At the r2SCAN molecular dynamics level, the recoil ejection of Ga from the surface of GaN(0001) with 0.75 ML F (three per four top-layer Ga atoms) (single MD trajectory, 15.05 eV outward normal recoil of Ga (3 Ga-N, 2 Ga-F surface bonds, depth 1.78 Å below the top atom), cell area 1.05 nm², 0 K) shows a rise of the Ga (at 8.36 fs) of 0.53 Å, a rise of the Ga (at 17.52 fs) of 1.07 Å, a rise of the Ga (at 26.14 fs) of 1.51 Å, a rise of the Ga (at 37.35 fs) of 2.05 Å, a rise of the Ga (at 49.13 fs) of 2.59 Å and a rise of the Ga (at 59.23 fs) of 3.03 Å.